Computed values

According to r²SCAN, K2MgCuH5 (Cmc21) has a V/N of 14.5 Å³ per atom.